Calculated properties

OSc₃ in P6₃22 / hybrid DFT (HSE06) / near-Fermi-level density of states (DOS, window half-width ≈ 0.2 eV) 0.601 states/eV per atom
Lu3Zn4Si2 in P-62m / HSEsol+SOC / near-Fermi-level density of states (DOS, window half-width ≈ 0.2 eV) 0.276 states/eV per atom
Cu4Zn5 in I4/mmm, +2% biaxial strain in the (001) plane / SOGGA / near-Fermi-level density of states (DOS, window half-width ≈ 0.2 eV) 0.238 states/eV per atom
Fe₄Ti₃V in P4/mmm / EV93 / near-Fermi-level density of states (DOS, window half-width ≈ 0.2 eV) 0.814 states/eV per atom
CTe₂ in Cmce, external pressure of 0.5 GPa / DFT (LDA) / near-Fermi-level density of states (DOS, window half-width ≈ 0.2 eV) 0.143 states/eV per atom / Hill-averaged shear modulus G_H 8.28 GPa / Young's modulus (Voigt–Reuss–Hill average) 19.87 GPa / Hill-averaged Poisson ratio 0.200
C₃HfSiTi₃ in R3m, uniaxial strain ε = +1% along [0001] / DFT (LDA) / near-Fermi-level density of states (DOS, window half-width ≈ 0.2 eV) 0.311 states/eV per atom
S₂Sc₃ in R3̄m, ε_biax = -3% in the (101̄0) plane / DFT (LDA) / near-Fermi-level density of states (DOS, window half-width ≈ 0.2 eV) 0.950 states/eV per atom
Ga₆MoNb in P4/mmm / DFT-PBEsol / near-Fermi-level density of states (DOS, window half-width ≈ 0.2 eV) 0.401 states/eV per atom / spin polarization near E_F 32.62 % / Hill-averaged shear modulus G_H 69.37 GPa / Young's modulus (Voigt–Reuss–Hill average) 178.9 GPa / elastic stiffness constant C11 202.0 GPa / elastic stiffness constant C12 147.6 GPa
Al₂C₃Ti₅ in R3̄m, ε_biax = +1% in the (112̄0) plane / optB88-vdW / near-Fermi-level density of states (DOS, window half-width ≈ 0.2 eV) 0.347 states/eV per atom
Ti3Fe2Pt in P4/mmm / OFR2 / near-Fermi-level density of states (DOS, window half-width ≈ 0.2 eV) 0.620 states/eV per atom
Al₄Co₅Ge in P4/mmm / hybrid DFT (HSE06) / near-Fermi-level density of states (DOS, window half-width ≈ 0.2 eV) 0.221 states/eV per atom / maximum atom-resolved spin moment 0.985 μ_B
B2 VRu in Pm-3m / HISS / near-Fermi-level density of states (DOS, window half-width ≈ 0.2 eV) 1.127 states/eV per atom / ⟨v_F⟩ 4.333 10⁵ m/s
Al₂Cu₃Ni in Pmmm / DFT (r2SCAN) / near-Fermi-level density of states (DOS, window half-width ≈ 0.2 eV) 0.281 states/eV per atom / Hill-averaged shear modulus G_H 64.15 GPa / Young's modulus (Voigt–Reuss–Hill average) 169.7 GPa / Hill-averaged Poisson ratio 0.322 / longitudinal sound velocity v_l (polycrystalline) 5.909 km s⁻¹ / transverse acoustic velocity v_T in polycrystalline form 3.025 km s⁻¹
ZrAu6Al in P4/mmm / DFT (LDA) / near-Fermi-level density of states (DOS, window half-width ≈ 0.2 eV) 0.604 states/eV per atom
FeGe₂Mn in P4/mmm, ε_biax = -1.5% in the (100) plane / DFT (LDA) / near-Fermi-level density of states (DOS, window half-width ≈ 0.2 eV) 0.825 states/eV per atom / ⟨v_F⟩ 2.911 10⁵ m/s / spin polarization near E_F -21.80 % / maximum atom-resolved spin moment 0.527 μ_B
As₂Au₂BaPb in P3̄m1, in the BaCaAu₂As₂ lattice / AM05 / near-Fermi-level density of states (DOS, window half-width ≈ 0.2 eV) 0.106 states/eV per atom
cubic NNb, external pressure of 1.5 GPa / DFT-PBEsol (remark: doubtful) / near-Fermi-level density of states (DOS, window half-width ≈ 0.2 eV) 0.431 states/eV per atom
Cl₆K₂Ta in Fm3̄m, ε_biax = +1% in the (110) plane / DFT (r2SCAN) / near-Fermi-level density of states (DOS, window half-width ≈ 0.2 eV) 1.012 states/eV per atom / strain energy per atom 0.404 meV/atom / avg. in-plane stress (+ = tension) 0.328 GPa
Ag₅Al₄ in P1̄, uniaxial strain ε = +0.75% along [001] / v2-sregTM / near-Fermi-level density of states (DOS, window half-width ≈ 0.2 eV) 0.218 states/eV per atom
BiSSc₂ in R3̄m / hybrid DFT (HSE06) / near-Fermi-level density of states (DOS, window half-width ≈ 0.2 eV) 0.403 states/eV per atom / ⟨v_F⟩ 5.611 10⁵ m/s / Hill-averaged shear modulus G_H 48.71 GPa / Young's modulus (Voigt–Reuss–Hill average) 122.0 GPa / elastic stiffness constant C11 135.0 GPa / elastic stiffness constant C12 40.28 GPa
CaGd3Se4 in Cmmm / hybrid DFT (HSE06) (remark: not the ground state) / near-Fermi-level density of states (DOS, window half-width ≈ 0.2 eV) 0.343 states/eV per atom / spin polarization near E_F 4.77 % / maximum atom-resolved spin moment 7.160 μ_B
GeIr₃La₂Si₄ in P4̄m2, external pressure of 1.5 GPa / DFT (r2SCAN) / near-Fermi-level density of states (DOS, window half-width ≈ 0.2 eV) 0.500 states/eV per atom
Ag₃Co₄ in R3̄m / DFT (r2SCAN) / near-Fermi-level density of states (DOS, window half-width ≈ 0.2 eV) 0.600 states/eV per atom / spin polarization near E_F -58.48 % / maximum atom-resolved spin moment 2.020 μ_B
FeIrPt6 in I4/mmm, +2% biaxial strain in the (001) plane / WC / near-Fermi-level density of states (DOS, window half-width ≈ 0.2 eV) 0.919 states/eV per atom / spin polarization near E_F 13.10 % / maximum atom-resolved spin moment 3.163 μ_B